formula & space group & case & theory & result \\
\hline
ScB$_3$S$_6$ & #205 & - & r2SCAN+rVV10 & V/N 16 A^3/atom \\
TaNb4Fe4Si4 & I4/m & double counting: fixed, bands: pbesol, kelvin: 600 & PBEsol+DMFT at 600 K with a fixed double counting & DMFT magnetic-ion character of the band-edge states (lesser of the two edge values, 0 if there is no gap or a broad band defines it) 0.00 % \\
ZrIn$_2$SrN$_4$ & #166 & - & r2SCAN & enthalpy of formation -0.7 eV per atom \\
CaSiO$_2$ & #4 & - & r2SCAN & V/N 15 A^3/atom \\
CuPd$_5$V$_3$ & #44 & double counting: fixed, bands: pbesol, kelvin: 600 & PBEsol+DMFT at 600 K with a fixed double counting & DMFT magnetic-ion character of the band-edge states (lesser of the two edge values, 0 if there is no gap or a broad band defines it) 0.00 % \\
Sc$_2$B$_3$C & #44 & - & a learned potential, on a structure that the potential relaxed and DFT didn't & volume of the MLFF-optimized structure without DFT optimization 9.33 A^3/atom; MLIP formation energy (MLIP-relaxed structure, no DFT relaxation) -0.797 eV per atom; machine-learned force field energy above the hull of competing phases (MLFF-optimised geometry, not optimised by DFT) 15 meV atom⁻¹ \\
Ga$_4$BaC$_5$ & #6 & - & r2SCAN+rVV10 & calculated band gap E$_g$ 0.0 eV \\
GaCoGe$_2$ & #139 & - & r2SCAN & V/N 17 A^3/atom \\
FeLi$_2$F$_4$ & #141 & - & r2SCAN+U & enthalpy of formation -2.8 eV per atom \\
BiMn$_2$Sb & #99 & - & r2SCAN & G 8 GPa; E 20 GPa \\
Ga$_2$Mn$_3$Li$_2$Te$_8$ & #81 & - & r2SCAN & V/N 31 A^3/atom \\
MnFe$_{3}$C & Pm$\bar{3}$m & - & OFR2 & largest local moment 3.61 μ_B; volume magnetization μ$_{0M}$ 0.72 T; absolute value of the spin polarization at E$_F$ 29 %; energy advantage of parallel spin alignment over the best alternative arrangement 114 meV per magnetic atom \\